First-principles data

Formula	Symmetry	System	Method	Remark	Result
amorphous gallium zinc oxide with an atomic Ga:Zn ratio of 1:5	-	O atom (neighbours Zn at 1.95 Å (which has 3 O), Zn at 1.97 Å (4 O), Zn at 2.02 Å (4 O), Zn at 2.02 Å (4 O); 2.99 Å from the defect) at an O vacancy (charge 0; the missing O was bonded to 2 Ga and 1 Zn; nearest metals Ga at 1.5 Å, Ga at 1.5 Å, Zn at 2.1 Å, Zn at 3.0 Å and Zn at 3.4 Å)	LAK with a full core hole on r2SCAN geometries	such values missed their lab check; a learned potential made the glass	ΔE$_{onset}$ (O K-edge XAS, relative to the same atom without the defect) -0.20 eV; centre-of-gravity shift of the O K-edge absorption spectrum with respect to the same atom in the defect-free cell 0.07 eV
amorphous Si$_{3}$N$_{4}$ surface carrying 4.3 × 10¹⁴ NH$_{2}$/cm² and 4.3 × 10¹⁴ NH/cm²	-	band of the symmetric N-H stretch of hydrogen-bonded NH2 bonded to Si (one mode per cell) at the reacting site after the step N-H* + SiMe3(NMe2) → N-SiMe3* + HNMe2, 1.2 nm² per periodic cell	r2SCAN+rVV10	such values missed their lab check in r2SCAN+rVV10; one small patch, and a learned potential made the glass; the product may have lower forms	harmonic normal-mode frequency 3448 cm-1; ν̃_harm with H replaced by ²H 2496 cm-1
molybdenum monocarbide (MoC)	P-6m2	vacancy-mediated migration of iridium, Mo sublattice, paired with V_Mo, rich limits at the elemental references or the onset of spontaneous vacancy formation, other compounds not considered	r²SCAN	this method missed its lab check; diffusion in real samples may be far faster	Mo-rich activation energy for diffusion via equilibrium vacancies 8.97 eV; C-rich activation energy for diffusion via equilibrium vacancies 8.54 eV
interstitial hydrogen in amorphous indium gallium zinc oxide (In:Ga:Zn = 1:1:2)	-	site with 2 Zn neighbours, averaged over 6 sites	HSE06	a learned potential made the glass; probably too shallow; leaves out levels buried in the valence band	occupied H single-particle level referenced to the conduction band edge, charge -1 -1.94 eV